First-principles data

Compound	Space group	Functional	Remark	Enthalpy of formation [eV/atom]
Be2SnZn2Se5	Imm2	PET-OMat-S+D3(BJ) (machine-learned potential)	-	-0.6
rhombohedral ordered CoSbTe₀.₂₅Se₀.₇₅	No. 146	vdW-DF	doubtful: it includes the strain energy of another functional's geometry	0.0
rhombohedral Be3 Cd1 S1 Te3	No. 160	PET-MAD-S 1.6 (machine-learned potential)	-	-0.5
orthorhombic Ag2 Ca3	No. 71	HSE06	-	-0.2
orthorhombic C3 Nb2 Zr1	No. 71	SOGGA	-	-0.7
KIn2Cu3P2	R-3m	r²SCAN+rVV10	-	-0.1
rhombohedral Br6 Cs1 La1 Na2	No. 146	PBEsol	-	-1.9
Ca4SnAs	P4/mmm	r²SCAN+D3(BJ)	-	-0.9
tetragonal Mo2 Nb2 Rh1 Ta1	No. 107	BEEF-vdW	-	-0.2
BaSeBr	Immm	PBEsol	-	-1.9
rhombohedral Br6 Cs1 In2 Y1	No. 146	PET-OMat-S (machine-learned potential)	-	-1.6
rhombohedral Ag2 La1 Zn1	No. 166	WC	-	-0.2